* single oxygen vacancy flanked by 2 N that substitute for 2 O, near the interface of amorphous HfO2 on amorphous In2O3, 0.6 Å into the amorphous In2O3 from interface 1: HSE06 (remark: one site in one model; shallow levels aren't counted; the defect moves or rebonds away from this site; a nearby site is lower; a lower state of another sort isn't counted; includes a wider rearrangement of the stack) preferred charge state for a Fermi level at the valence band top of amorphous In2O3 4 e, defect charge state with the Fermi level at the conduction band edge of amorphous In2O3 3 e